Calculated properties

We ran hybrid DFT (HSE06) on BeZn3S4 (No. 121) and found that its volume is 18.4 Å³/atom.